Computed values

Calculations on Na5SnP3 (space group P21/c) with r²SCAN yield a r2SCAN Eg w/o SOC of 1.54 eV.

Calculations on CuCrVS4 (space group Imma) with r²SCAN yield an occupation n_3d per Cu atom of 9.6, a copper 3d band centre (filled states only, Fermi level at zero) of -2.35 eV, an occupation n_3d per Cr atom of 4.7, a chromium 3d band centre (filled states only, Fermi level at zero) of -2.29 eV, an occupation n_3d per V atom of 3.6 and a vanadium 3d band centre (filled states only, Fermi level at zero) of -2.21 eV.

With r²SCAN+rVV10, we obtain for NaCa2SbCl8 (space group P2/m) an effective mass of electrons of 1.00 m0.

With r²SCAN, we obtain for La₄Mg intermetallic (space group No. 139) an E_f of -0.07 eV per atom.

Calculations on Na2Tl3GaI6 (space group C2/m) with r²SCAN+rVV10 yield an occupation n_5p per I atom of 5.4 and an occupied I 5p band centre relative to the VBM of -2.06 eV.

With r²SCAN, we obtain for Mg₄Zn₂In₅ intermetallic (space group No. 10) a ratio of absorption cross-section to particle volume for a small sphere suspended in water at wavelengths of 400 to 700 nm of 7.0 μm²/μm³ and a ratio of absorption cross-section to particle volume for a small sphere suspended in water at wavelengths of 700 to 1350 nm of 1.0 μm²/μm³.

Calculations on Ba₂In₃Ge (barium indium germanide) (space group No. 25) with r²SCAN yield a Ge-site Vzz of -6.31 ×10²¹ V/m², a germanium electric field gradient (EFG) asymmetry parameter of 0.64, a Ge quadrupolar coupling constant CQ (absolute value) of 29.9 MHz and a Ge NQR frequency ν_NQR (highest line) of 4.81 MHz.

With r²SCAN, we obtain for Ba2FeN2 (space group C2/m) an effective mass of holes at 4° to the bc-plane normal of 0.71 m0, a hole eff. mass (b direction) of 3.1 m0 and a hole band mass in a direction inclined at 4° to [001] of 3.2 m0.